Computed values

adsorbed Hf monomer on clean α-Al$_2$O$_3$(0001) / PBEsol (remark: the same calculation in r2SCAN+rVV10 missed its lab check on metal adatoms; a lower site may have been missed; the adatom is metastable, as it's lower once it enters or rearranges the surface) / E$_{ad}$, free-atom reference (negative for exothermic adsorption): -4.786 eV
a single Si adatom on Cu(110) / PBEsol (remark: not checked against measurements) / E$_{ad}$, free-atom reference (negative for exothermic adsorption): -5.479 eV